Computed values

Task: estimate the PBEsol result for a neutral Fe vacancy defect in FeSr2O3 [#71] (30-atom cell, from the pure elements) (remark: doubtful: the cell isn't fully relaxed).
Answer: formation energy E_f 0.0 eV

Task: estimate the HSE06 result for the (100) surface plane of NiHf2Si2 [#127] (9.2 Å film).
Answer: workfunction 3.6 eV

Q: What does LDA give for the (110) surface plane of tetragonal germanium phosphide (10.0 Å film) (remark: doubtful: it includes the strain energy of another functional's geometry)?
A: The surface formation energy is 0.7 J m-2.

Task: estimate the rMS-RPBEl result for the (111) surface plane of cesium hexabromouranate(IV) (Cs2UBr6) [#225] (6.4 Å film) (remark: doubtful: it includes the strain energy of another functional's geometry).
Answer: surface formation energy -0.1 J m-2

Task: estimate the r2SCAN+SOC result for the (100) surface plane of GaZn2CaSi [#119] (8.0 Å film) (remark: doubtful).
Answer: electronic DOS in a window of about ±0.2 eV centered on the Fermi energy 0.278 states/eV per atom

Task: estimate the PBEsol result for a neutral Ga vacancy defect in Ga2Au3Ba [#191] (36-atom cell, from the pure elements).
Answer: formation energy E_f 1.1 eV

Task: estimate the r2SCAN+SOC result for the (100) surface plane of IrLaMgGe2 [#119] (12.5 Å film) (remark: doubtful: it includes the strain energy of another functional's geometry).
Answer: surface formation energy 1.3 J m-2

Task: estimate the PBEsol result for the (001) surface plane of Ni2Co [#71] (3.7 Å film).
Answer: workfunction 4.6 eV

Q: What does MACE-MPA-0 (machine-learned potential) give for V5W3 [Cmmm]?
A: The E_f is -0.1 eV atom⁻¹.

Task: estimate the SG4 result for the (110) surface plane of Hf3Lu4O12 [#2] (7.8 Å film) (remark: doubtful: it includes the strain energy of another functional's geometry).
Answer: surface formation energy 1.2 J m-2

Task: estimate the CAM-B3LYP result for Mg substituting for Li in LiInP2O7 [P21] (1 in 6) (remark: doubtful: a hybrid seldom loses a moment, so this one has probably kept a false state from its start).
Answer: theoretical largest spacing between adjacent energy levels near the Fermi level 6.236 eV, theoretical ε(lowest unoccupied) − ε(highest occupied) 0.000 eV, total spin magnetic moment of the cell 0.000 Bohr magnetons and maximum local spin moment 0.000 Bohr magnetons

Q: What does vdW-DF2 give for a Ni dopant on a Rh site in Rh3BaB2 [#191] (1 in 18) (remark: doubtful: it includes the strain energy of another functional's geometry)?
A: The substitution energy E_sub is 0.9 eV.

Q: What does HSE06 give for the (010) surface plane of PbK2SSe [#11] (4.3 Å film)?
A: The ionisation energy is 4.4 eV.

Q: What does HSEsol give for the (110) surface plane of Co4IrFe [#47] (4.1 Å film) (remark: not the ground state; doubtful)?
A: The workfunction is 4.9 eV.

Task: estimate the PBEsol result for Ta2BP [#194].
Answer: electronic DOS in a window of about ±0.2 eV centered on the Fermi energy 0.222 states/eV per atom, shear modulus (VRH average) 158.5 GPa, Young's modulus (Voigt–Reuss–Hill average) 388.6 GPa, elastic stiffness constant C11 381.0 GPa, elastic stiffness constant C12 134.4 GPa and elastic stiffness constant C13 166.9 GPa

Q: What does HSE06 give for a Sr dopant on an In site (site 2 of 2) in bixbyite indium oxide [#206] (1 in 16)?
A: The total spin magnetic moment of the cell is 1 Bohr magnetons.

Task: estimate the r²SCAN result for the (110) surface plane of PbZrO4 [#88] (3.7 Å film).
Answer: electron affinity (EA) 5.6 eV

Task: estimate the PET-OMAD-S (machine-learned potential) result for a Cl dopant on a Se site (site 3 of 7) in ordered ZnS0.125Se0.875 [#156] (1 in 21).
Answer: substitution energy E_sub 0.4 eV

Q: What does PBEsol give for an As dopant on a Se site in ordered Hg0.5Zn0.5Se [#115] (1 in 16)?
A: The substitution energy E_sub is 1.4 eV.

Q: What does r²SCAN give for SnPdAgZr [#216]?
A: The volume is 19 Å3/atom.

Q: What does PET-OMat-S (machine-learned potential) give for ZnRu4Ti5 [#123]?
A: The shear modulus (VRH average) is 92.91 GPa, the Young's modulus (Voigt–Reuss–Hill average) is 237.6 GPa, the elastic stiffness constant C11 is 340.6 GPa, the elastic stiffness constant C12 is 100.1 GPa, the elastic stiffness constant C13 is 114.2 GPa and the elastic stiffness constant C33 is 277.3 GPa.

Task: estimate the r2SCAN+rVV10 result for the (010) surface plane of AlBN2 [#7] (5.6 Å film).
Answer: ionisation energy 5.3 eV

Task: estimate the r²SCAN result for neutral interstitial O in Y3O [#182] (24-atom cell).
Answer: electronic DOS in a window of about ±0.4 eV centered on the Fermi energy 1.024 states/eV per atom

Task: estimate the vdW-DF2 result for the (11-20) surface plane of HgCd2O3 [#166] (6.8 Å film).
Answer: electron affinity (EA) 4.9 eV